Computed values

amorphous HfO2 with 6.7 OH/nm², reaction O-H* + MoO2Cl2 → O-MoO2Cl* + HCl at a full inhibitor layer of acetylacetone (enol) (bound by Hacac + OH* → C5H7O2* + H2O; 3.3 per nm²), surface cell area 1.19 nm²; optB88-vdW//r2SCAN+rVV10 (remark: not checked against measurements; one patch of a glass that a learned potential made); reaction energy (from the separated reactants to the adsorbed products): -0.28 eV; reaction energy (from the separated reactants to the separated products): 0.13 eV